Simulation summary

| Formula | Space group | System | Functional | Wavenumber of the lowest-lying optical phonon at the Brillouin zone centre (negative if imaginary) [cm⁻¹] |
|---|---|---|---|---|
| LaCoSn | P4/nmm, tetragonal | - | MACE-MPA-0 (machine-learned potential) | 53.14 |
| C26H10F4S4 | P2_1/c, monoclinic | 2 GPa | rVV10 | 26.04 |
| Ag7Cu | Fmmm | - | r²SCAN | 60.07 |
| AuHg2GaTe4 | I-4, tetragonal | - | r²SCAN | 18.62 |
| Ba2Cu2CoO2Se2 | I4/mmm, tetragonal | - | PBEsol | 61.06 |
| Nb2V3Mo | R-3m, rhombohedral | - | PBEsol | 174.1 |
| PdAuGa2 | P4/mmm, tetragonal | - | PBEsol | 48.53 |
| K2MgI4 | Cmmm, orthorhombic | - | r²SCAN | 39.43 |
| YPd5Al4 | P4/mmm, tetragonal | - | PBEsol | 57.55 |
| Nb3Co4Al | P4/mmm, tetragonal | - | MACE-MPA-0 (machine-learned potential) | 107.0 |
| Cd3HgSTe3 | R3m, rhombohedral | - | MACE-MPA-0 (machine-learned potential) | -72.05 |
| Pb3Sn2HgS6 | C2/m, monoclinic | - | PET-MAD-S 1.6 (machine-learned potential) | 11.97 |
| Ca2GeF8 | C2/m, monoclinic | - | PET-MAD-S 1.6 (machine-learned potential) | 106.7 |
| V2WRu3Si3 | Amm2, orthorhombic | - | PET-OMat-S (machine-learned potential) | 51.49 |
| AgFeIr2 | Fm-3m, cubic | - | SOGGA | 125.3 |
| carbon diselenide | P4_2/mnm, tetragonal | 6 GPa | r2SCAN+rVV10 | 65.19 |